First-principles data

SrLiNaSiO4 (I-4, #82) / DFT (LDA) / polycrystalline transverse sound velocity 3.662 km s⁻¹ / θ_D^el 539.5 K
VCuAuAgTe4 (P222, #16) / HISS / polycrystalline transverse sound velocity 1.405 km s⁻¹ / θ_D^el 149.0 K
NbTa2CN2 (Cm, #8) / SevenNet-l3i5 (machine-learned potential) / polycrystalline transverse sound velocity 3.870 km s⁻¹ / θ_D^el 572.3 K
Zn3Fe3Ru2OsTa3 (Imm2, #44) / PET-OMat-S (machine-learned potential) / polycrystalline transverse sound velocity 2.479 km s⁻¹ / θ_D^el 342.5 K
Cu5W (R32, #155) / DFT-HSE06 / polycrystalline transverse sound velocity 2.113 km s⁻¹ / θ_D^el 303.1 K
titanium orthosilicate (Cmmm, #65) / DFT-r2SCAN / polycrystalline transverse sound velocity 6.154 km s⁻¹ / θ_D^el 973.9 K
NaK2Br3 (Immm, #71) / vdW-DF / polycrystalline transverse sound velocity 1.895 km s⁻¹ / θ_D^el 192.6 K
ordered Al0.4Ga0.6N (Imm2, #44) / DFT-PBEsol / polycrystalline transverse sound velocity 4.696 km s⁻¹ / θ_D^el 698.6 K